* SnSi2Ge3 (P3m1, trigonal), (11-20)-oriented surface, H-terminated 4.1 Å slab: LDA (remark: doubtful: it includes the strain energy of another functional's geometry) surface formation energy with respect to the bulk and H2 molecules 0.069 J/m²
* hafnium vanadium boride HfVB4 (Immm, orthorhombic): PBE enthalpy of formation -0.79 eV/atom
* Pd2InSb (Pmn21): PBEsol unit-cell edge length a 3.938 Å, lattice parameter b 6.098 Å, c 6.328 Å, ρ 9.823 g cm⁻³, mean NN distance 2.665 Å, smallest interatomic separation 2.635 Å
* lanthanum yttrium scandium oxide LaYSc2O6 (Cm, monoclinic), (010)-oriented surface, 3.5 Å slab: PBEsol surface energy σ 1.08 J/m²
* Hf3ZrCN (Amm2), (010) surface, 15.1 Å film: PBEsol surface energy σ 2.28 J/m²
* NbNBr (P3m1, trigonal), 2D form, 1L: LDA electronic DOS in a window of about ±0.2 eV centered on the Fermi energy 1.323 states/eV per atom
* gallium aluminum oxide GaAlO3 (Cm, monoclinic): SevenNet-0 (machine-learned potential) cell volume per atom 10.3 Å^3/atom
* Nb3CN2 (P-6m2, hexagonal), neutral nitrogen self-interstitial (N(i)), 24 atoms per supercell: RPBE electronic DOS in a window of about ±0.4 eV centered on the Fermi energy 0.235 states/eV per atom
* hafnium carbide (HfC), (110) surface slab, roughly 10 Å in thickness, outermost Hf sites occupied by Nb: PBEsol work function Φ 4.34 eV
* Ge2Sb4Se3Te5 (Cm, monoclinic): rev-vdW-DF2 enthalpy of formation -0.15 eV/atom
* 2H-molybdenum disulfide (P6_3/mmc, hexagonal), antimony on the molybdenum site (Sb(Mo)), 25% Sb-doped: rev-vdW-DF2 unit-cell edge length a 3.245 Å, c 12.46 Å, average bond length at the dopant site (6 nearest neighbors) 2.615 Å, per-atom volume change ΔV/V0 6.180 %
* HfSnO4 (Cmmm): MACE-MPA-0 (machine-learned potential) cell volume per atom 12.7 Å^3/atom